CuMn5O12 (space group C2/m, #12) by r2SCAN+U+rVV10 => site-projected magnetic moment of Cu -0.33 μB